[r2SCAN-D4/SMD//B3LYP-D4] OH⁻ attack on a Hf(OH)3-OHf(OH)3 cluster representing HfO2 with Hf–O bond rupture in aqueous medium, 2 further explicit waters, etchant at 1 mol/L, hydrolysis (remark: this method missed its lab check; the change with temperature is unreliable; the metal has fewer neighbors than in many solids, so may react far more easily than its film; the metal may hold too few waters; ωB97M-V's barriers on metals are below measured ones; forms with a further bridge, which can be much lower, were left out): lg(k/s⁻¹) per bond from Eyring theory at 80 °C and c(etchant) = 1 mol/L = 5.2
[r2SCAN on HSE06 geometries] InGaZnO4 [P2/m], N at an interstitial site (N_i), Ga and Zn ordered in rows, charge +2, spin 1/2, about Cs symmetry, nucleus: O with 1 N at 1.33 Å, 1 Ga at 2.09 Å and 2 In at 2.37 to 2.39 Å, 1.33 Å from the atom with the most spin (remark: in a test radical the isotropic part was over 25% off the all-electron value): ¹⁷O Fermi contact term = -28.9 MHz, anisotropic ¹⁷O hyperfine coupling constant b (A∥ = a + 2b) = -30.8 MHz